Calculated properties

Calculations on Mn13Co2 (C2/m) with CHGNet 0.3.0 (machine-learned potential) yield a volume of 10.7 Å³ per atom.

Calculations on ordered Ge1.5Si1.5N4 (P-6) with PET-OMAD-S (machine-learned potential) yield a volume of 11.4 Å³ per atom.

With r²SCAN+rVV10, we obtain for HfTi2SnS8 (P3m1) a volume of 21.3 Å³ per atom.

With DFT-PBEsol, we obtain for ZrSeTe (I2_12_12_1) (under uniaxial strain of -0.5% in the [010] direction) a volume of 34.2 Å³ per atom.